DFT results

crystal & space group & system & functional & remark & result \\
\hline
C2 N3 Ti5 & Immm, no. 71 & under biaxial strain of +3% in the (001) plane & v2-sregTM & - & DOS within ~0.2 eV of E_F 0.362 states/eV per atom \\
In4NPBi2 & P3m1 & at 2 GPa & DFT (PBEsol) & doubtful & DOS within ~0.2 eV of E_F 0.446 states/eV per atom \\
AgCuSe6 & C2/m & +2% biaxial strain in the (100) plane, other dimensions held & r2SCAN+rVV10 & - & DOS within ~0.2 eV of E_F 0.329 states/eV per atom; ΔE vs. the undeformed cell 3.804 meV atom⁻¹; avg. in-plane stress (+ = tension) 1.247 GPa \\
CsCl-type CuTi & - & - & r2SCAN meta-GGA & - & DOS within ~0.2 eV of E_F 0.554 states/eV per atom; avg. Fermi velocity v_F 3.999 10⁵ m/s; degree of spin polarisation around E_F -11.57 %; maximum spin magnetic moment on a single atom 0.663 μ_B \\
C1 Ge3 Sn2 & P3m1, no. 156 & - & HSE06 hybrid DFT & - & DOS within ~0.2 eV of E_F 0.080 states/eV per atom \\
ZnSn2Se3 & I4/mmm & - & HSE06 hybrid DFT & - & DOS within ~0.2 eV of E_F 0.059 states/eV per atom \\
Co3 Cr2 & I4/mmm, no. 139 & under 20 GPa & r2SCAN meta-GGA & - & DOS within ~0.2 eV of E_F 1.010 states/eV per atom; maximum spin magnetic moment on a single atom 1.340 μ_B \\
Ni3Sn-type Ni3In & - & under biaxial strain of +4.5% in the (0001) plane, other dimensions fixed & r2SCAN meta-GGA & - & DOS within ~0.2 eV of E_F 0.855 states/eV per atom; degree of spin polarisation around E_F -48.77 %; maximum spin magnetic moment on a single atom 0.334 μ_B \\
As2 Ga3 In1 N2 & Pm, no. 6 & - & r2SCAN meta-GGA & - & DOS within ~0.2 eV of E_F 0.069 states/eV per atom \\
Al2 Cu1 Ru1 & Imm2, no. 44 & - & DFT (PBEsol) & - & DOS within ~0.2 eV of E_F 0.478 states/eV per atom; avg. Fermi velocity v_F 4.100 10⁵ m/s \\
TaGeBi & P4/nmm & on the lattice of TaGeSb & vdW-DF3-opt2 & - & DOS within ~0.2 eV of E_F 0.313 states/eV per atom \\
La2 O2 Y1 & I4/mmm, no. 139 & - & r2SCAN meta-GGA & - & DOS within ~0.2 eV of E_F 1.015 states/eV per atom \\
Ge2 Nb2 Si4 W1 & C2/m, no. 12 & - & LAK & - & DOS within ~0.2 eV of E_F 0.249 states/eV per atom \\
Cu7 Pt2 & Immm, no. 71 & - & DFT (PBEsol) & - & DOS within ~0.2 eV of E_F 0.469 states/eV per atom; Hill-averaged shear modulus G_H 60.20 GPa; modulus of elasticity (Hill average) 163.3 GPa; Poisson's ratio (Voigt–Reuss–Hill average) 0.357; polycrystalline longitudinal sound velocity 4.642 km/s; transverse wave speed c_T in a polycrystalline solid 2.192 km/s \\
6R-tantalum diselenide & - & under 4.5 GPa & optB88-vdW & - & DOS within ~0.2 eV of E_F 0.571 states/eV per atom \\
Ag8 Nb1 & I4/mmm, no. 139 & - & r2SCAN-L & - & DOS within ~0.2 eV of E_F 0.804 states/eV per atom \\
Co4ZnIn3 & P4/mmm & - & PBEsol+SOC & - & DOS within ~0.2 eV of E_F 0.671 states/eV per atom \\
As1 Ge1 P1 Pb1 Sn1 & P1, no. 1 & - & optB86b-vdW & - & DOS within ~0.2 eV of E_F 0.195 states/eV per atom \\
Ni1 Pt4 & I4/mmm, no. 139 & - & HISS & - & DOS within ~0.2 eV of E_F 0.464 states/eV per atom; maximum spin magnetic moment on a single atom 1.374 μ_B \\
Sn1 Ti2 W1 & Cmcm, no. 63 & shear strain of +1.5% between the [010] and [001] directions & DFT (PBEsol) & - & DOS within ~0.2 eV of E_F 0.409 states/eV per atom; ΔE vs. the undeformed cell 0.750 meV atom⁻¹; shear stress σ_s 0.887 GPa \\
Ba1 O4 Pt1 Rb2 & I-4m2, no. 119 & - & OFR2 & doubtful: a missing or small moment may come from starting with too little spin, or none & DOS within ~0.2 eV of E_F 1.396 states/eV per atom \\
Cu1 Ta2 W5 & Pm, no. 6 & - & r2SCAN+SOC & - & DOS within ~0.2 eV of E_F 0.543 states/eV per atom \\
CdHg2ZnTe4 & R3m & - & r2SCAN meta-GGA & - & DOS within ~0.2 eV of E_F 0.470 states/eV per atom \\
Ru2 Y1 Zn3 & P6/mmm, no. 191 & - & r2SCAN meta-GGA & - & DOS within ~0.2 eV of E_F 0.699 states/eV per atom; Hill-averaged shear modulus G_H 47.86 GPa; modulus of elasticity (Hill average) 128.6 GPa; second-order elastic constant C11 176.5 GPa; second-order elastic constant C12 114.0 GPa; second-order elastic constant C13 98.24 GPa \\